Simulation summary

| crystal | symmetry | case | functional | remark | result |
|---|---|---|---|---|---|
| tetragonal perovskite barium metatitanate | - | Ag substituting for Ba (Ag_Ba) | HSE06 hybrid DFT | the perfect host is probably unstable at 0 K; less sure for a partly filled d or f shell; the host's gap is unsure | transition level ε(+/-) measured from the VBM 0.91 eV; transition level ε(+/-) measured down from the CBM 2.44 eV |
| the gas-phase dissociative electron attachment e⁻ + NbCl5(OMe2) → NbCl5⁻ + Me2O | - | - | B2GP-PLYP-D3(BJ)//ωB97X-D3(BJ) | not checked against measurements | minimum energy thermochemically required for the reaction at 0 K -2.24 eV |
| O diffusion along the coincidence interface of Rh(111) with N-terminated wurtzite AlN(000-1) | - | lattices matched 4:3 by surface cells, in-plane rotation 30°, AlN lattice strained to fit by -0.1% and -0.1% | DFT (PBEsol) | the same calculation in r2SCAN missed its lab check; an idealized interface; metastable, as the host can rebuild around the defect | ΔE_seg (reference: most stable solute site in bulk Rh, negative = segregation favored) -1.37 eV |
| GeO2 in the amorphous state | - | one H2O molecule, lowest-energy site in one cell, centered 2.4 Å from the nearest atom of the pristine glass, shortest contact H–O 1.77 Å | r2SCAN on r2SCAN+rVV10 geometries | not checked against measurements; a learned potential made the glass | solution energy (relative to the free gas, negative if bound) -0.73 eV |
| NbN (niobium(III) nitride) | Fm-3m | constant hydrostatic P = 8 GPa, tension ∥ [111], other σij relaxed, σ and ε referenced to the state under P alone | DFT (PBEsol) | in r2SCAN the structure is unstable, or nearly so, even before it's strained | Cauchy stress at 27.5% tensile strain 68.6 GPa; Cauchy stress at 30% tensile strain 75.9 GPa; Cauchy stress at 32.5% tensile strain 83.1 GPa; Cauchy stress at 35% tensile strain 89.9 GPa; Cauchy stress at 37.5% tensile strain 96.1 GPa; Cauchy stress at 40% tensile strain 101.3 GPa |
| silicon (111) surface with one CH3 bonded to every outermost atom | - | O atom (in HO2Ru; bonded to Ru) of reacted RuO4 (split into HORu (with H from the slab, on C) and 3 × O (on Si)), adsorbate coverage of 0.87 per nm² | r2SCAN+rVV10 | other products may be lower | interatomic distance between bonded O and Ru atoms 1.67 angstrom; height h above the top non-H atom of the adsorbate-free slab 1.8 angstrom |
| short-circuited Ru(0001)/Hf0.5Zr0.5O2(111)/Ru(0001) capacitor with a polar Pca2_1 film | - | 6 cation planes thick, ordered alloy, hcp Ru strained to fit the film, abrupt single-domain model, polarization counted from cubic fluorite, with Nb in place of the metal of the electrode's first plane at its top interface, at the top electrode | PBEsol on r2SCAN+rVV10 geometries | the same calculation in r2SCAN+rVV10 missed its lab check; includes any change in the interface's bonding | n-type SBH difference between polarization states (away from minus toward the electrode) -0.23 eV |
| a Ga vacancy near the interface of pseudomorphic Al0.5Ga0.5N on GaN(0001) | - | 1.0 Å into the GaN from interface 1, the Ga face, (0001), of GaN against Al0.5Ga0.5N, at a site bonded to 4 N | HSE06 hybrid DFT | one site in one model; the defect moves or rebonds away from this site; includes a wider rearrangement of the stack; this method missed its lab check; includes rebonding | 1D configuration coordinate offset ΔQ, charge states +3/0 11.7 amu^½ Å |
| bare Cu2O(111) | - | reaction Cu* + HCl(g) + 2 PMe3(g) → Cu vacancy holding 1 H + CuCl(PMe3)2(g) at a top Cu atom (originally bonded to 1 O), 1.24 nm² cell | RPBE//r2SCAN+rVV10 | not checked against measurements; its electronic state is in doubt | total reaction energy per atom removed -1.78 eV |
| diffusion of the pair of substitutional Cl and a vacancy on Al sites in bulk CsCl-type IrAl | - | - | DFT (PBEsol) | not checked against measurements | diffusion barrier 2.31 eV |
| α-quartz SiO2(10-10) with 7.6 vicinal silanols per nm² | - | recoil ejection of O from the surface, O sitting 1.12 Å below the top atom, 2-fold coordinated to substrate Si, kicked straight out along the normal, lateral cell area 1.31 nm², 0 K | RPBE on r2SCAN geometries | not checked against measurements | vertical dissociation energy for removing a neutral oxygen atom at fixed geometry 8.70 eV |
| amorphous WO3 | - | reaction W-O + H2 → W-H + H-O of one molecule with one W-O bond, at one 1.83 Å bond picked as typical, with the attacked W bonded to 6 O, and the leaving O to 2 W at an angle of 112° to the bond | rev-vdW-DF2 on r2SCAN+rVV10 geometries | barely checked against measurements; a learned potential made the glass; its cells are open ones, with large voids; probably about 0.2 eV too low, to judge by coupled cluster on molecules; the search is unsure in glasses with a metal; reducing the cations instead may be far more favourable; the attacked bond doesn't fully break | saddle-point energy (isolated molecule + pristine glass taken as zero) 1.65 eV; energy barrier relative to the most stable pre-reaction complex at the bond 1.75 eV |
| β-gallium sesquioxide | - | Ge-Zn pair (Ge_Ga–Zn_Ga), charge +1, spin 1/2, on the Ga site with 4 O at a mean 1.84 Å and the Ga site with 4 O at a mean 1.84 Å, about C1 symmetry, nucleus: Zn with 4 O at 1.87 to 2.01 Å, part of the defect, 2.01 Å from the atom with the most spin | HSE06 hybrid DFT | - | CQ(⁶⁷Zn) -26.6 MHz; quadrupolar asymmetry parameter ηQ 0.69; Voronoi atomic spin population ρ 0.004 electrons; s-projected spin magnetization within the atom's PAW sphere -0.003 electrons; integrated p spin density inside the atomic PAW sphere -0.005 electrons; d-orbital spin population in the atom's PAW sphere 0.011 electrons |
| monoclinic hafnium(IV) oxide | P21/c | Ti-Zr pair (Ti_Hf–Zr_Hf), charge -1, spin 1/2, about C1 symmetry, nucleus: Hf with 7 O at 2.07 to 2.26 Å, 3.41 Å from the atom with the most spin | r2SCAN on HSE06 geometries | hardly checked against measurements for such a metal; the isotropic part lacks core polarization | ¹⁷⁷Hf Fermi contact hyperfine interaction 5.89 MHz; dipolar ¹⁷⁷Hf hyperfine coupling constant T (A∥ = a_iso + 2T) -0.16 MHz |
| 4H-carborundum | - | Ti-H pair (Ti_Si–H_i), 4H polytype, charge 0, spin 1/2, on the quasi-cubic site of Si, about Cs symmetry, nucleus: Ti with 1 H at 1.78 Å and 5 C at 1.98 to 2.55 Å, part of the defect and with the most spin | r2SCAN on HSE06 geometries | not checked against measurements; this charge is never the stable one | ⁴⁷Ti QCC 59.3 MHz |
| indium zinc oxide (amorphous, 1 In per 1 Zn) | - | O atom (bonded to 1 In and 3 Zn; 2.98 Å from the defect) at an O vacancy (charge +2; the missing O was bonded to 4 In; nearest metals In at 2.2 Å, In at 2.3 Å, In at 2.4 Å, In at 2.8 Å and Zn at 3.2 Å) | r2SCAN meta-GGA | such values missed their lab check; a learned potential made the glass | ¹⁷O quadrupole coupling constant (C_Q) -0.98 MHz; ηQ 0.61 |